First-principles data

Ba$_{2}$MgPt$_{3}$Sb$_{4}$ (P$\bar{4}$m2) was studied in r2SCAN+rVV10, where its E$_{form}$ equals -0.90 eV atom⁻¹.
YMoN3 (Cmcm) was studied in r2SCAN, where its E$_{form}$ equals -1.10 eV atom⁻¹.
ordered Mg$_{0.5}$Cd$_{0.5}$Se (Pc) was studied in r2SCAN+rVV10, where its E$_{form}$ equals -1.03 eV atom⁻¹.
Ca2Au2InAl3 (Cm) was studied in r2SCAN, where its E$_{form}$ equals -0.62 eV atom⁻¹.
Within r2SCAN, RhPd$_{2}$Pt$_{8}$ (C2/m) is found to have an E$_{form}$ of -0.03 eV atom⁻¹.
Within r2SCAN+rVV10, Rb3Dy2TmS6 (C2/m) is found to have an E$_{form}$ of -2.18 eV atom⁻¹.
Eu$_{2}$Re$_{6}$S$_{11}$ (R$\bar{3}$c) was studied in r2SCAN, where its E$_{form}$ equals -1.00 eV atom⁻¹.
Cs2TeF7 (C2/c) was studied in r2SCAN, where its E$_{form}$ equals -2.51 eV atom⁻¹.
Within r2SCAN+rVV10, FrZnCmS$_{3}$ (Cmcm) is found to have an E$_{form}$ of -1.68 eV atom⁻¹.
Within r2SCAN, Y5Ni2Ag (I4/mcm) is found to have an E$_{form}$ of -0.26 eV atom⁻¹.
C12H16Cd5Cl2N28O2 (P-1) was studied in r2SCAN+rVV10, where its E$_{form}$ equals -0.02 eV atom⁻¹.
FrZnCrF$_{6}$ (Imma) was studied in r2SCAN+U, where its E$_{form}$ equals -2.96 eV atom⁻¹.
Y$_{3}$SbO$_{3}$ (C2/m) was studied in r2SCAN, where its E$_{form}$ equals -3.13 eV atom⁻¹.
Within r2SCAN, HgAuO$_{2}$ (P$\bar{1}$) is found to have an E$_{form}$ of -0.25 eV atom⁻¹.
Within r2SCAN, Sc$_{2}$Pd$_{4}$GaSn (R$\bar{3}$m) is found to have an E$_{form}$ of -0.88 eV atom⁻¹.
Within r2SCAN+rVV10, KTlTaBr$_{6}$ (P$\bar{3}$1c) is found to have an E$_{form}$ of -1.17 eV atom⁻¹.
Within r2SCAN, SmScGe (I4/mmm) is found to have an E$_{form}$ of -0.85 eV atom⁻¹.
Sr$_{6}$Ga$_{2}$Bi (Immm) was studied in r2SCAN, where its E$_{form}$ equals -0.49 eV atom⁻¹.
Within r2SCAN, Sc$_{6}$Ni$_{2}$Sn (Immm) is found to have an E$_{form}$ of -0.45 eV atom⁻¹.
Within r2SCAN, TiCoGa$_{5}$ (P4/mmm) is found to have an E$_{form}$ of -0.32 eV atom⁻¹.
CeNiGa (P$\bar{6}$2m) was studied in r2SCAN, where its E$_{form}$ equals -0.60 eV atom⁻¹.
Rb3HgCl5 (I4/mcm) was studied in r2SCAN+rVV10, where its E$_{form}$ equals -1.82 eV atom⁻¹.
Within r2SCAN+U, LiNiGeO$_{4}$ (Imma) is found to have an E$_{form}$ of -1.73 eV atom⁻¹.
La2Pt6SnSi (Pmmn) was studied in r2SCAN, where its E$_{form}$ equals -1.02 eV atom⁻¹.
Eu3Ga5 (Cmcm) was studied in r2SCAN, where its E$_{form}$ equals -0.62 eV atom⁻¹.
CsAsTe$_{2}$ (P2$_{1}$/c) was studied in r2SCAN+rVV10, where its E$_{form}$ equals -0.56 eV atom⁻¹.
C$_{6}$H$_{12}$CaMnO$_{12}$ (C2/c) was studied in r2SCAN+U+rVV10, where its E$_{form}$ equals -1.22 eV atom⁻¹.
RbNaTiF$_{6}$ (P312) was studied in r2SCAN, where its E$_{form}$ equals -3.48 eV atom⁻¹.
Fe$_{3}$B$_{4}$ (Immm) was studied in r2SCAN, where its E$_{form}$ equals -0.15 eV atom⁻¹.
Within r2SCAN, Nb$_{2}$Pt$_{2}$InAl (Pm) is found to have an E$_{form}$ of -0.68 eV atom⁻¹.
Within r2SCAN, Mg$_{13}$Fe (C2/m) is found to have an E$_{form}$ of 0.07 eV atom⁻¹.
Within r2SCAN+U, SrFeO$_{2}$I (C2/m) is found to have an E$_{form}$ of -2.07 eV atom⁻¹.